First-principles data

DFT-PBEsol gives wurtzite MgTe (P63mc, No. 186) (biaxial ε∥ = -1.5%, (0001) plane) (remark: without LO-TO splitting) an ω_max(Γ) of 270 cm-1. r2SCAN+rVV10 predicts that SnMo2S5Se (Cm, No. 8) has a theoretical band gap of 0.00 eV. OFR2 predicts that MoV2C2 (R-3m, No. 166) (keeping the ZrV2C2 lattice) has a density of states N(E) averaged over approximately EF ± 0.2 eV of 0.855 states/eV per atom. AM05 gives Ti8Fe2ZnCd (I4/mmm, No. 139) a formation energy from the elements of -0.20 eV per atom. DFT-PBEsol gives Nb3Mn (Cmmm, No. 65) a wavenumber of the lowest-lying optical phonon at the Brillouin zone centre (negative if imaginary) of 114.6 cm-1. PET-OMAD-S (machine-learned potential) predicts that Cs3TaS2Se2 (Fmm2, No. 42) has a wavenumber of the lowest-lying optical phonon at the Brillouin zone centre (negative if imaginary) of 32.43 cm-1. rev-vdW-DF2 predicts that FeRh2Sn (I4/mmm) (remark: not the ground state) has a density of states N(E) averaged over approximately EF ± 0.4 eV of 1.248 states/eV per atom and a largest single-site spin moment (m_max) of 2.982 Bohr magnetons. DFT-r2SCAN predicts that rock-salt CaSe has a volume of 26.2 A^3/atom.